r2SCAN+rVV10 run on MeSO3H adsorbed on α-cristobalite SiO2(101) with 2.4 OSiMe3 and 2.4 OH per nm², intact molecule, surface coverage 0.61 nm^-2 (remark: distant slab atoms move, so it may depend on the cell's size; one of several forms of this termination) finished: E_def,surf = 0.30 eV, deformation energy of the adsorbate = 0.10 eV, interaction energy (E_int) of the distorted fragments, adsorbate and surface = -1.21 eV, non-local van der Waals contribution to the adsorption energy = -0.39 eV